DFT results

## tetragonal Sn2Ba5Sb [I4/mcm]
DFT (r2SCAN) results
average Bader charge of Ba: 1.12 e
average Bader charge of Sn: -1.70 e
average Bader charge of Sb: -2.00 e

## MnCo3 [Fm-3m]
DFT (r2SCAN) results
average Bader charge of Mn: 0.47 e
average Bader charge of Co: -0.16 e

## rhombohedral Ce3LiNa4Se8 [R-3m]
r2SCAN+rVV10 results
average Bader charge of Na: 0.86 e
average Bader charge of Li: 0.91 e
average Bader charge of Ce: 1.85 e
average Bader charge of Se: -1.24 e

## hexagonal ZnScGe [P6_3/mmc]
DFT (r2SCAN) results
average Bader charge of Sc: 1.54 e
average Bader charge of Zn: -0.32 e
average Bader charge of Ge: -1.22 e